Simulation summary

When an O atom (of a hydroxyl; neighbours Ga at 1.95 Å (which has 4 O), In at 2.31 Å (5 O), In at 2.37 Å (5 O); H at 0.983 Å; 0.98 Å from the defect) at interstitial H (charge +1; as a hydroxyl; nearest metals Ga at 2.4 Å, Ga at 2.6 Å, In at 2.7 Å, In at 2.8 Å and In at 2.8 Å) in amorphous InGaZnO4 (1 eV broadening, energy scale calibrated to ZnO's measured peak) is calculated with r²SCAN with half a core hole (remark: such values missed their lab check; a learned potential made the glass), the O K-edge onset energy (σ = 0.25 Mb) is 533.48 eV, the O K-edge XAS intensity-weighted average energy (IWAE, 528–548 eV) is 540.17 eV, the X-ray absorption peak energy E_p (O K edge, 1st of 2 peaks) is 540.0 eV and the photon energy of O K-edge absorption peak 2 of 2 is 545.5 eV.